Calculated properties

According to collision-limit rate theory on PW6B95-D3(BJ)//ωB97X-D3(BJ), the gas-phase oxidative addition CoCp(CO) + SiH2Cl2 → Co(SiH2Cl)CpCl(CO) (remark: the same calculation in ωB97M-V missed its lab check on rates; no saddle was found, and the real rate may be far lower; needs a change of spin, so may be far slower; may be far slower at low pressure) has a log10 of an upper bound on the rate constant in cm³ molecule⁻¹ s⁻¹ (100 °C, singlet path, high-pressure limit) of -12.0, a log10 of an upper bound on the rate constant in cm³ molecule⁻¹ s⁻¹ (200 °C, singlet path, high-pressure limit) of -12.8, a log10 of an upper bound on the rate constant in cm³ molecule⁻¹ s⁻¹ (300 °C, singlet path, high-pressure limit) of -13.2 and a log10 of an upper bound on the rate constant in cm³ molecule⁻¹ s⁻¹ (400 °C, singlet path, high-pressure limit) of -13.6.
At the collision-limit rate theory on PW6B95-D3(BJ)//ωB97X-D3(BJ) level, gas-phase ligand exchange between MoO2Br2 and BH3 to form MoH(O)2Br and BH2Br (remark: not checked against measurements; no saddle was found, and the real rate may be far lower) shows a log10 of an upper bound on the rate constant in cm³ molecule⁻¹ s⁻¹ (100 °C, high-pressure limit) of -14.7, a log10 of an upper bound on the rate constant in cm³ molecule⁻¹ s⁻¹ (200 °C, high-pressure limit) of -13.2, a log10 of an upper bound on the rate constant in cm³ molecule⁻¹ s⁻¹ (300 °C, high-pressure limit) of -12.3 and a log10 of an upper bound on the rate constant in cm³ molecule⁻¹ s⁻¹ (400 °C, high-pressure limit) of -11.6.
According to collision theory for hard spheres 5 Å across, the bimolecular gas-phase insertion step SiCl2 + ScBr3 → Sc(SiBrCl2)Br2 (remark: not checked against measurements; no saddle was found, and the real rate may be far lower; may be far slower at low pressure) has a log10 of an upper bound on the rate constant in cm³ molecule⁻¹ s⁻¹ (100 °C, high-pressure limit) of -9.6, a log10 of an upper bound on the rate constant in cm³ molecule⁻¹ s⁻¹ (200 °C, high-pressure limit) of -9.5, a log10 of an upper bound on the rate constant in cm³ molecule⁻¹ s⁻¹ (300 °C, high-pressure limit) of -9.5 and a log10 of an upper bound on the rate constant in cm³ molecule⁻¹ s⁻¹ (400 °C, high-pressure limit) of -9.5.
At the collision-limit rate theory on PBE0-D3(BJ)//ωB97X-D3(BJ) level, gas-phase ligand exchange between MoCl4 and BH3 to form MoHCl3 and BH2Cl (remark: not checked against measurements; no saddle was found, and the real rate may be far lower) shows a log10 of an upper bound on the rate constant in cm³ molecule⁻¹ s⁻¹ (100 °C, high-pressure limit) of -9.3, a log10 of an upper bound on the rate constant in cm³ molecule⁻¹ s⁻¹ (200 °C, high-pressure limit) of -9.2, a log10 of an upper bound on the rate constant in cm³ molecule⁻¹ s⁻¹ (300 °C, high-pressure limit) of -9.2 and a log10 of an upper bound on the rate constant in cm³ molecule⁻¹ s⁻¹ (400 °C, high-pressure limit) of -9.1.
At the collision-limit rate theory on PBE0-D3(BJ)//ωB97X-D3(BJ) level, the protolytic elimination of HF from GaF3 + N2H4 to form Ga(NH2NH)F2 in the gas phase (remark: the same calculation in ωB97M-V missed its lab check on rates; no saddle was found, and the real rate may be far lower; the pair may be trapped as a complex) shows a log10 of an upper bound on the rate constant in cm³ molecule⁻¹ s⁻¹ (100 °C, high-pressure limit) of -13.2, a log10 of an upper bound on the rate constant in cm³ molecule⁻¹ s⁻¹ (200 °C, high-pressure limit) of -12.4, a log10 of an upper bound on the rate constant in cm³ molecule⁻¹ s⁻¹ (300 °C, high-pressure limit) of -11.8 and a log10 of an upper bound on the rate constant in cm³ molecule⁻¹ s⁻¹ (400 °C, high-pressure limit) of -11.4.
According to collision theory for hard spheres 5 Å across, the bimolecular gas-phase insertion step SiCl2 + Ga(CH3)3 → Ga(SiCl2CH3)(CH3)2 (remark: not checked against measurements; no saddle was found, and the real rate may be far lower; may be far slower at low pressure) has a log10 of an upper bound on the rate constant in cm³ molecule⁻¹ s⁻¹ (100 °C, high-pressure limit) of -9.5, a log10 of an upper bound on the rate constant in cm³ molecule⁻¹ s⁻¹ (200 °C, high-pressure limit) of -9.5, a log10 of an upper bound on the rate constant in cm³ molecule⁻¹ s⁻¹ (300 °C, high-pressure limit) of -9.4 and a log10 of an upper bound on the rate constant in cm³ molecule⁻¹ s⁻¹ (400 °C, high-pressure limit) of -9.4.
According to collision-limit rate theory on CCSD(T)//ωB97X-D3(BJ), gas-phase ligand exchange between TaCl5 and BH3 to form TaHCl4 and BH2Cl (remark: not checked against measurements; no saddle was found, and the real rate may be far lower) has a log10 of an upper bound on the rate constant in cm³ molecule⁻¹ s⁻¹ (100 °C, high-pressure limit) of -11.1, a log10 of an upper bound on the rate constant in cm³ molecule⁻¹ s⁻¹ (200 °C, high-pressure limit) of -10.4, a log10 of an upper bound on the rate constant in cm³ molecule⁻¹ s⁻¹ (300 °C, high-pressure limit) of -10.0 and a log10 of an upper bound on the rate constant in cm³ molecule⁻¹ s⁻¹ (400 °C, high-pressure limit) of -9.7.
According to collision-limit rate theory on ωB97M-V//ωB97X-D3(BJ), the gas-phase protolysis AlCl3 + (CH3)2NNH2 → Al(CH3N(CH3)NH)Cl2 + HCl (remark: this method missed its lab check on rates; no saddle was found, and the real rate may be far lower; the pair may be trapped as a complex) has a log10 of an upper bound on the rate constant in cm³ molecule⁻¹ s⁻¹ (100 °C, high-pressure limit) of -14.5, a log10 of an upper bound on the rate constant in cm³ molecule⁻¹ s⁻¹ (200 °C, high-pressure limit) of -13.6, a log10 of an upper bound on the rate constant in cm³ molecule⁻¹ s⁻¹ (300 °C, high-pressure limit) of -13.0 and a log10 of an upper bound on the rate constant in cm³ molecule⁻¹ s⁻¹ (400 °C, high-pressure limit) of -12.6.
At the collision-limit rate theory on PW6B95-D3(BJ)//ωB97X-D3(BJ) level, the gas-phase oxidative addition RhCl(CO)2 + SiH2Cl2 → RhH(SiHCl2)Cl(CO)2 (remark: the same calculation in ωB97M-V missed its lab check on rates; no saddle was found, and the real rate may be far lower; may be far slower at low pressure) shows a log10 of an upper bound on the rate constant in cm³ molecule⁻¹ s⁻¹ (100 °C, high-pressure limit) of -9.6, a log10 of an upper bound on the rate constant in cm³ molecule⁻¹ s⁻¹ (200 °C, high-pressure limit) of -9.5, a log10 of an upper bound on the rate constant in cm³ molecule⁻¹ s⁻¹ (300 °C, high-pressure limit) of -9.5 and a log10 of an upper bound on the rate constant in cm³ molecule⁻¹ s⁻¹ (400 °C, high-pressure limit) of -9.5.
According to collision theory for hard spheres 5 Å across, the gas-phase F/N(CH3)2 exchange between NbF5 and Al(N(CH3)2)3 yielding Nb(N(CH3)2)F4 and Al(N(CH3)2)2F (remark: not checked against measurements; no saddle was found, and the real rate may be far lower; the pair may be trapped as a complex) has a log10 of an upper bound on the rate constant in cm³ molecule⁻¹ s⁻¹ (100 °C, high-pressure limit) of -9.6, a log10 of an upper bound on the rate constant in cm³ molecule⁻¹ s⁻¹ (200 °C, high-pressure limit) of -9.6, a log10 of an upper bound on the rate constant in cm³ molecule⁻¹ s⁻¹ (300 °C, high-pressure limit) of -9.5 and a log10 of an upper bound on the rate constant in cm³ molecule⁻¹ s⁻¹ (400 °C, high-pressure limit) of -9.5.
According to collision theory for hard spheres 5 Å across, the gas-phase oxidative addition Ru(CH3)Cp(CO) + SiH4 → RuH(SiH3)(CH3)Cp(CO) (remark: not checked against measurements; no saddle was found, and the real rate may be far lower; may be far slower at low pressure) has a log10 of an upper bound on the rate constant in cm³ molecule⁻¹ s⁻¹ (100 °C, high-pressure limit) of -9.4, a log10 of an upper bound on the rate constant in cm³ molecule⁻¹ s⁻¹ (200 °C, high-pressure limit) of -9.3, a log10 of an upper bound on the rate constant in cm³ molecule⁻¹ s⁻¹ (300 °C, high-pressure limit) of -9.3 and a log10 of an upper bound on the rate constant in cm³ molecule⁻¹ s⁻¹ (400 °C, high-pressure limit) of -9.3.
At the collision-limit rate theory on PBE0-D3(BJ)//ωB97X-D3(BJ) level, the gas-phase ligand exchange InCp + AlH3 → InH + AlH2Cp (remark: not checked against measurements; no saddle was found, and the real rate may be far lower; one step's saddle wasn't found in DFT) shows a log10 of an upper bound on the rate constant in cm³ molecule⁻¹ s⁻¹ (100 °C, high-pressure limit) of -19.2, a log10 of an upper bound on the rate constant in cm³ molecule⁻¹ s⁻¹ (200 °C, high-pressure limit) of -17.0, a log10 of an upper bound on the rate constant in cm³ molecule⁻¹ s⁻¹ (300 °C, high-pressure limit) of -15.5 and a log10 of an upper bound on the rate constant in cm³ molecule⁻¹ s⁻¹ (400 °C, high-pressure limit) of -14.5.
At the collision-limit rate theory on PBE0-D3(BJ)//ωB97X-D3(BJ) level, gas-phase ligand exchange between MoBr4 and BH3 to form MoHBr3 and BH2Br (remark: not checked against measurements; no saddle was found, and the real rate may be far lower) shows a log10 of an upper bound on the rate constant in cm³ molecule⁻¹ s⁻¹ (100 °C, high-pressure limit) of -11.7, a log10 of an upper bound on the rate constant in cm³ molecule⁻¹ s⁻¹ (200 °C, high-pressure limit) of -10.8, a log10 of an upper bound on the rate constant in cm³ molecule⁻¹ s⁻¹ (300 °C, high-pressure limit) of -10.1 and a log10 of an upper bound on the rate constant in cm³ molecule⁻¹ s⁻¹ (400 °C, high-pressure limit) of -9.7.
According to collision-limit rate theory on PBE0-D3(BJ)//ωB97X-D3(BJ), gas-phase ligand exchange between CuI and AlH3 to form CuH and AlH2I (remark: not checked against measurements; no saddle was found, and the real rate may be far lower; the pair may be trapped as a complex) has a log10 of an upper bound on the rate constant in cm³ molecule⁻¹ s⁻¹ (100 °C, high-pressure limit) of -10.6, a log10 of an upper bound on the rate constant in cm³ molecule⁻¹ s⁻¹ (200 °C, high-pressure limit) of -10.2, a log10 of an upper bound on the rate constant in cm³ molecule⁻¹ s⁻¹ (300 °C, high-pressure limit) of -10.0 and a log10 of an upper bound on the rate constant in cm³ molecule⁻¹ s⁻¹ (400 °C, high-pressure limit) of -9.9.
According to collision-limit rate theory on ωB97M-V//ωB97X-D3(BJ), gas-phase ligand exchange between Al(CH3)2Cl and BH3 to form AlH(CH3)2 and BH2Cl (remark: not checked against measurements; no saddle was found, and the real rate may be far lower) has a log10 of an upper bound on the rate constant in cm³ molecule⁻¹ s⁻¹ (100 °C, high-pressure limit) of -18.9, a log10 of an upper bound on the rate constant in cm³ molecule⁻¹ s⁻¹ (200 °C, high-pressure limit) of -16.7, a log10 of an upper bound on the rate constant in cm³ molecule⁻¹ s⁻¹ (300 °C, high-pressure limit) of -15.2 and a log10 of an upper bound on the rate constant in cm³ molecule⁻¹ s⁻¹ (400 °C, high-pressure limit) of -14.2.
At the collision-limit rate theory on PW6B95-D3(BJ)//ωB97X-D3(BJ) level, gas-phase ligand exchange between IrH(CO)4 and AlCl3 to form IrCl(CO)4 and AlHCl2 (remark: not checked against measurements; no saddle was found, and the real rate may be far lower; one step's saddle wasn't found in DFT) shows a log10 of an upper bound on the rate constant in cm³ molecule⁻¹ s⁻¹ (100 °C, high-pressure limit) of -29.7, a log10 of an upper bound on the rate constant in cm³ molecule⁻¹ s⁻¹ (200 °C, high-pressure limit) of -25.3, a log10 of an upper bound on the rate constant in cm³ molecule⁻¹ s⁻¹ (300 °C, high-pressure limit) of -22.5 and a log10 of an upper bound on the rate constant in cm³ molecule⁻¹ s⁻¹ (400 °C, high-pressure limit) of -20.5.